Computed values

With transition-state theory on r²SCAN+rVV10, we obtain for the reaction [C8H18O3P]* + Ru(tmm)(CO)3 → [C8H18O3P]Ru(tmm)(CO)2* + CO (Ru(tmm)(CO)3 = tricarbonyl(trimethylenemethane)ruthenium) at a full inhibitor layer of octylphosphonic acid (bound by OctPO3H2 + OH* → PC8H18O3* + H2O; 0.7 per nm²) on methylated a-SiO2 representing SiOCH, with surface densities of 2.8 nm⁻² for Si-CH3 and 1.4 nm⁻² for OH (1.45 nm² surface unit cell, gas-phase pressure of 10 Pa) (remark: not checked against measurements; an unconfirmed saddle; one patch of a glass that a learned potential made; the separated products may be too high; the slab may have a lower form; with estimated vibrations) a log10 of the net rate per site in s⁻¹, ignoring competing reactions (150 °C) of -17.3, a log10 of the net rate per site in s⁻¹, ignoring competing reactions (250 °C) of -14.1 and a log10 of the net rate per site in s⁻¹, ignoring competing reactions (350 °C) of -11.9.
With transition-state theory on optB88-vdW//r²SCAN+rVV10, we obtain for the reaction Si-H* + SiMe3(NMe2) → Si-NMe2* + SiHMe3 (SiMe3(NMe2) = (dimethylamino)trimethylsilane) on Si(100)-(2×1):NH2,H (one pair per dimer, NH2 confined to one side of the dimer row) (1.18 nm² surface unit cell, gas-phase pressure of 10 Pa) (remark: r2SCAN+rVV10 missed its lab check on sticking probabilities; a higher saddle may lie on the way; an unconfirmed saddle; from a constrained structure, not a true saddle; with estimated vibrations) a log10 of the net rate per site in s⁻¹, ignoring competing reactions (150 °C) of -14.8, a log10 of the net rate per site in s⁻¹, ignoring competing reactions (250 °C) of -12.7, a log10 of the net rate per site in s⁻¹, ignoring competing reactions (350 °C) of -11.2 and a log10 of the net rate per site in s⁻¹, ignoring competing reactions (450 °C) of -10.1.